Calculated properties

Task: estimate the r2SCAN+rVV10 result for the CdZnSn$_2$N$_4$ (100) surface (Pc).
Answer: surface energy per unit area 1.7 J/m^2

Task: estimate the r2SCAN+rVV10 result for the OsInGa$_2$ (221) surface (P4$_2$/mnm).
Answer: surface energy per unit area 1.6 J/m^2

Task: estimate the r²SCAN result for the Y$_2$ThNi$_2$ (001) surface (C2/m) (no spin).
Answer: surface energy per unit area 0.9 J/m^2

Q: What does r²SCAN give for the Zr$_6$C$_5$N (10-1) surface (C2/m)?
A: The surface energy per unit area is 1.6 J/m^2.